With rev-vdW-DF2, we obtain for MoO(C2H5)Cl2* → MoOCl2* + C2H5* on Mo(110) (remark: this method missed its lab check; the saddle is mainly another motion than the bond's breaking; further bonds break past the saddle) a reaction barrier measured from the adsorbed reactant of 0.31 eV.